HSE06 gives a potassium-on-aluminum substitution in ordered Ga0.125Al0.875N (Cm, No. 8) (ordered compound, not a random alloy, Wyckoff site 2a, 4 × N at d_avg = 1.90 Å) (remark: a lower state may be missing; a further charge may be stable) a minimum stable charge state of -2 e.

DD-RSH-CAM gives an iron-on-yttrium substitution in YAG (Al5Y3O12) (remark: a further charge may be stable; this method missed its lab check) a minimum stable charge state of -1 e.

HSE06 predicts that N on S's site in zinc-blende ZnS (F-43m) (remark: a lower state may be missing; a further charge may be stable; not checked against measurements) has a minimum stable charge state of -1 e.

HSE06 predicts that a niobium-on-magnesium substitution in ordered Mg0.75Cd0.25Te (P-43m, No. 215) (ordered alloy) has a minimum stable charge state of 0.00 e.